First-principles data

When the interface of PbTiO₃ with NaSbO₃, strained to LaAl₀.₅Ga₀.₅O₃ (001) is calculated with a dielectric-dependent hybrid + spin-orbit coupling (remark: this method failed a lab check: barrier for electrons), the CBO (NaSbO₃ − PbTiO₃) is -0.781 eV. We ran HSE06 + spin-orbit coupling on the interface of In₀.₈₁₂₅Al₀.₁₂₅Ga₀.₀₆₂₅As with AlAsSb (Sb content 75%), strained to In₀.₈₇₅Al₀.₁₂₅As (001) and found that its CBO (AlAs₀.₂₅Sb₀.₇₅ − In₀.₈₁₂₅Al₀.₁₂₅Ga₀.₀₆₂₅As) is 1.08 eV, its VBO (In₀.₈₁₂₅Al₀.₁₂₅Ga₀.₀₆₂₅As − AlAs₀.₂₅Sb₀.₇₅) is -0.160 eV, its calculated energy gap of In₀.₈₁₂₅Al₀.₁₂₅Ga₀.₀₆₂₅As is 0.559 eV and its calculated energy gap of AlAs₀.₂₅Sb₀.₇₅ is 1.47 eV. We ran HSE06 + spin-orbit coupling on the interface of GeSn (Sn content 6.25%) with SiGe (Ge content 31.25%), strained to Si₀.₅Ge₀.₅ (001) and found that its CBO (Si₀.₆₈₇₅Ge₀.₃₁₂₅ − Ge₀.₉₃₇₅Sn₀.₀₆₂₅) is -0.352 eV, its VBO (Ge₀.₉₃₇₅Sn₀.₀₆₂₅ − Si₀.₆₈₇₅Ge₀.₃₁₂₅) is 0.766 eV, its calculated energy gap of Ge₀.₉₃₇₅Sn₀.₀₆₂₅ is 0.479 eV and its calculated energy gap of Si₀.₆₈₇₅Ge₀.₃₁₂₅ is 0.893 eV. We ran a dielectric-dependent hybrid + spin-orbit coupling on the interface of PbTiO₃ with NaTa₀.₅Sb₀.₅O₃, strained to Ba₀.₅Pb₀.₅TiO₃ (001) (remark: this method failed a lab check: barrier for electrons) and found that its CBO (NaTa₀.₅Sb₀.₅O₃ − PbTiO₃) is 0.847 eV.